Computed values

crystal & method & remark & resistance-area product [fΩ m²] & mean electron reflectivity [%] & G/A (Landauer) [×10¹⁵ S/m²] \\
\hline
Σ41 (338)[1-10] symmetric tilt grain boundary in bcc W & PBEsol with spin–orbit coupling + Landauer transport & the same calculation in r2SCAN missed its lab check & 1.41 & 52.9 & 0.3746 \\